Calculated properties

According to ωB97M-V/SMD//B3LYP-D4 with 12 explicit outer waters plus a DLPNO-CCSD(T) correction found without them, the solution-phase reaction C2H4O2 + [Sn(OH)6]²⁻ → H2O + [Sn(C2H3O2)(OH)5]²⁻ (solvent: water) (ligand, in any protonation state: acetate) (remark: not checked against measurements, and ωB97M-V/SMD's mean absolute error on binding constants is 1.8 log units) has a log10 of the equilibrium constant at 25 °C of 5.4.
At the RPBE//rev-vdW-DF2 level, the reaction SiF4* → SiF3* + F* on Ni/Si-terminated NiSi(111) shows an activation barrier from the adsorbed reactant of 0.93 eV and an energy of the transition state relative to the gas-phase reactant of 1.02 eV.
At the transition-state theory with Eckart tunneling on PBE0-D3(BJ)//ωB97X-D3(BJ) level, the gas-phase abstraction reaction of H atoms with Ti(CH3)Cl3 to give Ti(CH3)Cl2 and HCl (remark: not checked against measurements; a far lower saddle may exist) shows a log10 of the rate constant in cm³ molecule⁻¹ s⁻¹ (100 °C, high-pressure limit) of -11.2, a log10 of the rate constant in cm³ molecule⁻¹ s⁻¹ (200 °C, high-pressure limit) of -10.9, a log10 of the rate constant in cm³ molecule⁻¹ s⁻¹ (300 °C, high-pressure limit) of -10.8 and a log10 of the rate constant in cm³ molecule⁻¹ s⁻¹ (400 °C, high-pressure limit) of -10.7.
At the PBEsol + transition-state theory with r2SCAN vibrations level, orthorhombic zirconium monosilicide [Cmcm] (0.2 at.% Si-rich) (remark: the same calculation in r2SCAN missed its lab check on diffusion in compounds; a lower path may exist) shows a Arrhenius activation energy at 300 °C of the net-transport (not tracer) diffusivity of whole formula units (along c) of 4.60 eV, a log10 of the net-transport (not tracer) diffusivity of whole formula units in cm²/s at 100 °C (along c) of -61.6, a log10 of the net-transport (not tracer) diffusivity of whole formula units in cm²/s at 300 °C (along c) of -40.3 and a log10 of the net-transport (not tracer) diffusivity of whole formula units in cm²/s at 400 °C (along c) of -34.3.
According to r2SCAN with semicore states, an O atom (bonded to 1 In, 1 Ga and 1 Zn at 1.85 to 2.19 Å) in amorphous phase of In-Ga-Zn-O with 4:2:3 cation stoichiometry (undefected host, quenched structure no. 3) (remark: such values missed their lab check; a learned potential made the glass) has a quadrupole coupling C_Q of ¹⁷O of 5.65 MHz.
At the rev-vdW-DF2 level, Mn at the coherent Cu(111)/bilayer h-BN interface (one impurity atom per 0.66 nm², near-coincidence match of 1:1 surface cells, in-plane rotation 0°, misfit accommodated by straining BN 0.7% and 0.7%) (remark: not checked against measurements; an idealized interface, with no sites tried inside the BN) shows a segregation energy from a substitutional site in bulk Cu (negative if bound) (most stable site) of 0.09 eV.
According to ωB97M-V//ωB97X-D3(BJ), the gas-phase dissociative ionization e⁻ + GeH2(iPr) → GeH(iPr)⁺ + H + 2 e⁻ (remark: not checked against measurements) has a thermochemical threshold energy at 0 K of 10.26 eV.
According to harmonic transition-state theory on r2SCAN+rVV10//rev-vdW-DF2, the reaction Zn(Me-amd)* → Zn* + Me-amd* on Ni(111) (Me-amd: N,N'-dimethylacetamidinate) (remark: the same calculation in rev-vdW-DF2 missed its lab check on barriers) has a log10 of the forward rate constant in s⁻¹ (200 °C) of 10.6, a log10 of the forward rate constant in s⁻¹ (300 °C) of 10.8, a log10 of the forward rate constant in s⁻¹ (400 °C) of 10.9 and a log10 of the backward rate constant in s⁻¹ (300 °C, per site at unit coverages) of 6.9.
According to B2GP-PLYP-D3(BJ)//ωB97X-D3(BJ), the gas-phase ion-pair formation e⁻ + MoCpMe(CO) → MoCpMe⁻ + CO⁺ + e⁻ (remark: not checked against measurements; a ground state's spin is unsure) has a thermochemical threshold energy at 0 K of 15.05 eV.
According to transition-state theory on CCSD(T)//PBE0-D3(BJ), the gas-phase reaction AlMe2Cl + NH3 → AlMeCl(NH2) + CH4 (remark: not checked against measurements; the barrier from the reactants' complex may be much higher) has a log10 of the rate per molecule in s⁻¹ under 100 Pa of the co-reactant (200 °C) of -0.2, a log10 of the rate per molecule in s⁻¹ under 100 Pa of the co-reactant (300 °C) of 0.3 and a log10 of the rate per molecule in s⁻¹ under 100 Pa of the co-reactant (400 °C) of 0.7.
According to ωB97X-D3(BJ), gaseous PFCl⁺ (singlet, cation of: chlorofluorophosphorus) has a zero-point energy of 0.125 eV.
At the ωB97M(2)//PBE0-D3(BJ) level, the gas-phase reaction BEt3 + H2O → BEt2(OH) + C2H6 (remark: not checked against measurements; the barrier from the reactants' complex may be much higher) shows an activation enthalpy at 298 K (one step, from separated reactants) of 88.4 kJ/mol.
According to PBEsol ΔSCF on r2SCAN+rVV10 geometries, an O atom (bonded to H and C) of intact adsorbed acetic acid on clean Ir(111) surface (coverage 0.98 × 10¹⁴ cm⁻²) (remark: not checked against measurements) has a core-level O 1s binding-energy shift (relative to O bonded to H and C in gaseous AcOH, after adding the adsorbate-free surface's work function) of -1.47 eV.
According to rev-vdW-DF2, an ordered monolayer of the carboxylic acid C13H26O2 (R-COOH → RCOO* + ½ H2, R = dodecyl) on bare Mo(110) surface (grafting density 4.77 molecules/nm², 1 per simulation cell) (remark: not checked against measurements) has a work function of the uncoated surface of 4.83 eV.
At the r2SCAN+rVV10 level, the reaction N-H* + Si2Cl6 → N-SiCl3* + SiHCl3 on non-crystalline Si3N4 with 4.3 surface NH2 and 4.3 surface NH per square nanometer (slab cell with a surface area of 1.16 nm²) (remark: not checked against measurements; its edge-sharing tetrahedra may be unusually reactive; one patch of a glass that a learned potential made; the slab has a lower form) shows a reaction energy (from the separated reactants to the adsorbed products) of -1.55 eV, a reaction energy (from the separated reactants to the separated products) of -1.11 eV and a desorption energy of the gaseous product of 0.45 eV.
According to HSE06 on r2SCAN+rVV10 geometries, chromium-doped zinc blende AlN, 4.17 at.% on the cation sublattice (fully relaxed, single Al46Cr2N48 SQS) (remark: not checked against measurements) has an energy relative to the wurtzite phase of 54.5 meV per formula unit.
At the harmonic transition-state theory on r2SCAN+rVV10//rev-vdW-DF2 level, the reaction Ni(Me-amd)* + H* → Ni* + HMe-amd* on Ni-terminated δ-Ni2Si(100) (axes b < a < c) (HMe-amd: N,N'-dimethylacetamidine, Me-amd: N,N'-dimethylacetamidinate) (remark: the same calculation in rev-vdW-DF2 missed its lab check on barriers; the saddle is only one stage's, and another may be higher; DFT didn't follow the whole path) shows a log10 of the forward rate constant in s⁻¹ (200 °C, per site at unit coverages) of 3.8, a log10 of the forward rate constant in s⁻¹ (300 °C, per site at unit coverages) of 5.4, a log10 of the forward rate constant in s⁻¹ (400 °C, per site at unit coverages) of 6.5 and a log10 of the backward rate constant in s⁻¹ (300 °C, per site at unit coverages) of 7.9.
According to r2SCAN, a germanium vacancy close to the interface between SiO2 and Si0.75Ge0.25(001) strained to the Si lattice constant (0.5 Å into the Si0.75Ge0.25 from interface 1, at a site bonded to 1 Ge + 3 Si, Fermi level at the VBM of Si0.75Ge0.25, against Ge) (remark: one site in one model; includes a wider rearrangement of the stack; a lower state of another sort isn't counted; not checked against measurements) has a formation energy (charge -2) of 3.16 eV.
According to PBEsol ΔSCF on r2SCAN+rVV10 geometries, a surface Ti atom (bonded to 5 O, and to O of the adsorbate; 1.5 Å below the adsorbate-free surface's top heavy atom) beside the adsorbed product of the step O-TiCl3* + H2O → O-TiCl2(OH)* + HCl (earlier: TiCl4 binds at O-H and loses Cl as HCl) on hydroxylated anatase TiO2(001) surface (4.7 terminal OH/nm²) (coverage 0.78 × 10¹⁴ cm⁻²) (remark: its lab check passed, but had no case like this; the real surface's full reconstruction is left out; the product may have lower forms; less sure for a transition metal in a compound) has a core-level Ti 2p3/2 binding-energy shift (relative to the substrate's own line) of 0.06 eV.
At the a collision-limit estimate on CCSD(T)//PBE0-D3(BJ) level, the gas-phase reaction ScCl2(NCO) → ScCl2 + NCO (remark: not checked against measurements) shows a log10 of an upper bound on the high-pressure rate constant in s⁻¹ (200 °C) of -38.3, a log10 of an upper bound on the high-pressure rate constant in s⁻¹ (300 °C) of -28.4 and a log10 of an upper bound on the high-pressure rate constant in s⁻¹ (400 °C) of -21.5.
According to scalar-relativistic MP2, a two-atom system of uncharged Ne and Tc in free space (collision: head-on, energy: CM frame, electronic state: lowest found) (remark: not checked against measurements) has a distance of closest approach (at 1 eV) of 2.140 Å, a distance of closest approach (at 3 eV) of 1.794 Å, a distance of closest approach (at 10 eV) of 1.474 Å, a distance of closest approach (at 30 eV) of 1.204 Å, a distance of closest approach (at 100 eV) of 0.910 Å and a distance of closest approach (at 300 eV) of 0.680 Å.
At the r2SCAN+rVV10 level, the reaction Al-O + H2O → Al-OH + H-O of one molecule with one Al-O bond in non-crystalline Al2O3 (after reaction at a single typical 1.95 Å bond, target Al originally 5-fold coordinated by O, leaving O 3-fold by Al at 98° and 121° to the bond) (remark: a learned potential made the glass; other bonds change too) shows a Bader charge of the attacked Al of 2.51 e, a Bader charge of the leaving O of -1.50 e, a Bader charge of the molecule's O of -1.55 e and a Bader charge of the transferred H of 0.62 e.
According to transition-state theory on r2SCAN+rVV10, the reaction Si-N + H2O → Si-OH + H-N of one molecule with one Si-N bond in silicon-rich hydrogenated amorphous silicon nitride (SiN:H) with 13% H (modelled as Si52N56H16) (at one 1.81 Å bond picked for a low product, with the attacked Si bonded to 1 H, 2 N and 1 Si, and the leaving N to 3 Si at angles of 107° and 133° to the bond) (remark: not checked against measurements; the glass is a bond-switching model; no tunnelling or back reaction) has a log10 of the prefactor in s⁻¹ (including the zero-point term, 25 °C) of 12.8, a log10 of the rate constant in s⁻¹ (once the molecule is beside the bond, 400 °C) of 4.3, a log10 of the prefactor in s⁻¹ (including the zero-point term, 400 °C) of 11.8, a log10 of the rate constant in s⁻¹ (once the molecule is beside the bond, 900 °C) of 7.2 and a log10 of the prefactor in s⁻¹ (including the zero-point term, 900 °C) of 11.5.
At the r2SCAN level, a Ga atom (bonded to 5 O; 3.67 Å from the defect) at interstitial H (charge -1; as a hydroxyl; nearest metals Ga at 2.5 Å, Ga at 2.5 Å, Ga at 2.7 Å, Ga at 3.0 Å and Ga at 3.1 Å) in indium gallium oxide (amorphous, 1 In per 5 Ga) (remark: not checked against measurements; a learned potential made the glass; metals trap two of the electrons, and in HSE06 such forms are almost never as stable as charge +1; includes a lasting rearrangement of the glass; without the cell's charged background, about 0.2 eV higher per unit of positive charge; with the core hole its sign may differ) shows an initial-state Ga 1s binding-energy shift (relative to its element's mean in the defect-free film) of 0.03 eV and an initial-state Ga 1s binding-energy shift (relative to the same atom without the defect) of -0.11 eV.
According to B2GP-PLYP-D3(BJ)//ωB97X-D3(BJ), ReOF → ReF + O (gas phase) (remark: not checked against measurements; a ground state's spin is unsure) has a bond dissociation energy at 0 K of 6.82 eV.
According to LAK on r2SCAN geometries, an O atom (bonded to 2 In and 2 Zn; 3.95 Å from the defect) at interstitial H (charge -1; as a hydroxyl; nearest metals Zn at 2.4 Å, Ga at 2.5 Å, In at 2.6 Å, In at 2.7 Å and In at 2.8 Å) in amorphous phase of In-Ga-Zn-O with 5:1:3 cation stoichiometry (remark: such values missed their lab check; a learned potential made the glass; metals trap two of the electrons, and in HSE06 such forms are almost never as stable as charge +1) has a quadrupole coupling C_Q of ¹⁷O of 3.08 MHz.
According to r2SCAN-D4/SMD//B3LYP-D4, the aqueous oxidation of the Si-Si bond of SiH2(SiH3)-SiH3 (a cluster model of silicon) by HO2⁻ (3 further explicit waters, etchant at 1 mol/L, multistep oxidation) (remark: this method missed its lab check) has a Gibbs energy of the reactant complex relative to the separated reactants (25 °C) of 26.4 kJ/mol, a Gibbs energy of the first transition state relative to the separated reactants (Si-O forms, 25 °C) of 28.2 kJ/mol, a Gibbs energy of the intermediate relative to the separated reactants (with the bond whole, 25 °C) of 18.0 kJ/mol, a Gibbs energy of the second transition state relative to the separated reactants (Si-O forms, Si-Si breaks and O-O breaks, 25 °C) of 19.9 kJ/mol and a Gibbs energy of the product complex relative to the separated reactants (25 °C) of -485.1 kJ/mol.
According to r2SCAN, cubic cobalt disilicide [Fm-3m] (fluorite phase, relaxed tensile test along [111], constant confining pressure of 8 GPa, σ and ε referenced to the hydrostatically compressed crystal) (remark: the structure may change to another form before the highest stress; past the first instability in r2SCAN) has a shortest Si-Si distance (among the unstrained crystal's neighbours, at the highest stress) of 2.48 Å, a longest Si-Si distance (among the unstrained crystal's neighbours, at the highest stress) of 3.22 Å, a shortest Co-Si distance (among the unstrained crystal's neighbours, at the highest stress) of 2.35 Å and a longest Co-Si distance (among the unstrained crystal's neighbours, at the highest stress) of 2.75 Å.
According to rev-vdW-DF2, Cu_S in free-standing monolayer 2H-MoS2 has a most stable charge with Fermi level in mid gap of 0.00 e.
According to r2SCAN, an O atom (bonded to 2 In and 1 Ga; 2.81 Å from the defect) at an O vacancy holding one H (charge +1; as H on metal; the missing O was bonded to 2 Ga and 2 Zn; nearest metals Ga at 1.8 Å, Ga at 1.9 Å, Zn at 2.6 Å, Zn at 3.3 Å and Zn at 3.6 Å) in a-InGaZnO4 (low density, 5.24 g/cc) (remark: not checked against measurements; a learned potential made the glass; without the cell's charged background, about 0.2 eV higher per unit of positive charge; with the core hole its sign may differ) has an initial-state O 1s binding-energy shift (relative to its element's mean in the defect-free film) of 0.08 eV and an initial-state O 1s binding-energy shift (relative to the same atom without the defect) of 0.12 eV.
At the r2SCAN level, Ti-substituted R3m InGaZnO4 (Zn-site fraction 6.25%, dopant density 7.7×10²⁰ cm⁻³) (non-SOC calculation, crystal with distinct Ga and Zn layers, ordered array of charge-neutral dopants, undoped lattice constants from r2SCAN) (remark: the same calculation in HSE06 missed its lab check) shows a rise of the absorption edge (undoped host with as many electrons in rigid bands) of 1.439 eV, an optical effective mass (undoped host with as many electrons in rigid bands) of 0.498 m_e and a unscreened plasma energy (undoped host with as many electrons in rigid bands) of 2.06 eV.
According to ωB97M-V//ωB97X-D3(BJ), the gas-phase dissociation SnMe2(iPr)⁻ → SnMe(iPr) + CH3⁻ (remark: not checked against measurements) has a dissociation energy at 0 K of 3.33 eV.